{"formula": "Zr6ON2", "sg": "Pnnm, no. 58", "xc": "r²SCAN", "net spin moment [μ_B/atom]": 0.00}
{"formula": "(20-1) Nb2VS4 surface", "sg": "P2_1/m, no. 11", "xc": "r²SCAN", "surface energy [J/m2]": 0.70}
{"formula": "Ir24Zn13Si11", "sg": "P-3m1, no. 164", "xc": "r²SCAN", "elastic shear modulus [GPa]": 91, "tensile modulus [GPa]": 244}
{"formula": "(001) ScSbSe3 surface", "sg": "Fddd, no. 70", "case": "slab: large", "xc": "r²SCAN+rVV10", "adsorption energy of CO calculated with this run's functional [eV]": -0.24}
{"formula": "AlTe", "sg": "P63/mmc", "xc": "HSE", "formation enthalpy [eV/atom]": -0.51}
{"formula": "(010) tungsten diphosphide surface", "sg": "Cmc2_1, no. 36", "xc": "RPBE", "E_ads(H) from RPBE [eV]": -0.25}
{"formula": "HfCoGa5", "sg": "P4/mmm", "case": "(113) surface, no spin", "xc": "r²SCAN", "vacuum work function [eV]": 4.33}
{"formula": "Ti3Hg2C2", "sg": "R-3m, no. 166", "xc": "r²SCAN", "formation enthalpy [eV/atom]": -0.70}
{"formula": "CaPdF6", "sg": "R-3", "xc": "r²SCAN", "formation enthalpy [eV/atom]": -2.54}
{"formula": "K4GaNbN4", "sg": "Pban, no. 50", "xc": "GGA-PBEsol", "cell volume per atom [Å3/atom]": 18.1}
{"formula": "V2W2O11", "sg": "Pbam, no. 55", "xc": "r²SCAN", "net spin moment [μ_B/atom]": 0.00}
{"formula": "SnTeO4F2", "sg": "P-42_1m, no. 113", "xc": "HSEsol", "formation enthalpy [eV/atom]": -1.56}
{"formula": "Ba2Sr2Cu2MgScO5TeSeF", "sg": "P4/nmm", "xc": "HSE06+D3", "calculated VBM–CBM gap [eV]": 2.46}
{"formula": "Sr4Hf5N9", "sg": "P2_1/m, no. 11", "xc": "r²SCAN", "formation enthalpy [eV/atom]": -1.62}
{"formula": "gold(III) phosphate", "sg": "P4/n, no. 85", "xc": "r²SCAN+D4", "elastic shear modulus [GPa]": 31, "tensile modulus [GPa]": 72}
{"formula": "Fe4BeGeB2", "sg": "I4/mcm, no. 140", "xc": "r²SCAN", "maximum local magnetic moment [μ_B]": 1.91, "volume magnetization μ_0M [T]": 0.00, "abs(P(E_F)) [%]": 0.00, "energy of the lowest non-ferromagnetic order relative to the ferromagnetic state [meV per magnetic atom]": -63}